DFT results

Si(111)/NiSi(101) heterointerface with B atoms occupying Si sites, sheet concentration of 1.95×10¹⁴ atoms/cm²; DFT-r2SCAN (remark: an idealized interface; this method failed its lab check); energy relative to the main interface site (as an interstitial, in the interface) 0.09 eV; energy relative to the main interface site (in place of Si, in the interior of NiSi) 1.05 eV
Cu as an interstitial at the interface of Ge on Si(111), 1.95×10¹⁴ per cm²; DFT-r2SCAN (remark: another sort of site lies lower); energy relative to the main interface site (as an interstitial, in the interior of Si) -0.01 eV; energy relative to the main interface site (as an interstitial, in the interface) 0.00 eV; energy relative to the main interface site (in place of Ge, in the first atomic layer of Ge) -0.34 eV; energy relative to the main interface site (in place of Ge, in the second atomic layer of Ge) -0.47 eV; energy relative to the main interface site (as an interstitial, in the interior of Ge) 0.59 eV; energy relative to the main interface site (in place of Ge, in the interior of Ge) -0.60 eV
B segregated on the Si site at the C49-TiSi2(021)/Si(110) contact interface, sheet concentration of 1.19×10¹⁴ atoms/cm²; DFT-HSE06 (remark: the contact is strongly strained; an idealized interface; the same calculation in r2SCAN failed its lab check); energy relative to the main interface site (in place of Si, in the interior of Si) 1.05 eV; energy relative to the main interface site (in place of Si, in the third atomic layer of Si) 0.42 eV; energy relative to the main interface site (in place of Si, in the second atomic layer of Si) 0.00 eV; energy relative to the main interface site (in place of Si, in the first atomic layer of Si) 0.15 eV; energy relative to the main interface site (in place of Si, in the interior of C49-TiSi2) 0.44 eV
Co in place of Ni at the interface of NiGe(001) on Ge(001), 1.03×10¹⁴ per cm²; DFT-r2SCAN (remark: the contact is strongly strained; an idealized interface; this method failed its lab check); energy relative to the main interface site (in place of Ge, in the interior of Ge) 1.92 eV; energy relative to the main interface site (in place of Ni, in the fourth atomic layer of NiGe) 0.12 eV; energy relative to the main interface site (in place of Ni, in the fifth atomic layer of NiGe) 0.00 eV; energy relative to the main interface site (in place of Ni, in the interior of NiGe) 0.07 eV
interfacial S_Si in the graded model of SiO2 on Si(001), sheet concentration of 1.69×10¹⁴ atoms/cm²; DFT-r2SCAN (remark: another sort of site lies lower; energies inside the oxide are probably several eV too high; a lone dopant may differ; an idealized interface; this method failed its lab check); energy relative to the main interface site (in place of Si, in the interior of SiO2) 8.31 eV; energy relative to the main interface site (in place of O, in the interior of SiO2) -1.26 eV
Ge(111)/NiGe(101) heterointerface with Si atoms occupying Ge sites, sheet concentration of 1.79×10¹⁴ atoms/cm²; DFT-r2SCAN (remark: an idealized interface; this method failed its lab check); energy relative to the main interface site (in place of Ge, in the interior of Ge) 0.29 eV; energy relative to the main interface site (in place of Ge, in the sixth atomic layer of Ge) 0.28 eV; energy relative to the main interface site (in place of Ge, in the third atomic layer of Ge) 0.26 eV; energy relative to the main interface site (in place of Ge, in the first atomic layer of Ge) 0.28 eV; energy relative to the main interface site (in place of Ge, in the first atomic layer of NiGe) 0.23 eV; energy relative to the main interface site (in place of Ge, in the second atomic layer of NiGe) 0.00 eV
Sb substituting for As or P at the In0.5Ga0.5P/GaAs(001) interface, sheet concentration of 1.56×10¹⁴ atoms/cm²; DFT-HSE06; energy relative to the main interface site (in place of As, in the interior of GaAs) 0.00 eV; energy relative to the main interface site (in place of As, in the third atomic layer of GaAs) 0.00 eV; energy relative to the main interface site (in place of As, in the first atomic layer of GaAs) 0.05 eV; energy relative to the main interface site (in place of P, in the interior of In0.5Ga0.5P) 0.13 eV
C54-TiSi2(111) contact on Si(001) with Ga_Si at the interface, sheet concentration of 1.12×10¹⁴ atoms/cm²; DFT-HSE06 (remark: an idealized interface; the same calculation in r2SCAN failed its lab check); energy relative to the main interface site (in place of Si, in the interior of Si) 1.18 eV; energy relative to the main interface site (in place of Si, in the third atomic layer of Si) 0.37 eV; energy relative to the main interface site (in place of Si, in the second atomic layer of Si) 0.06 eV; energy relative to the main interface site (in place of Si, in the first atomic layer of Si) 0.00 eV; energy relative to the main interface site (in place of Si, in the interior of C54-TiSi2) 0.80 eV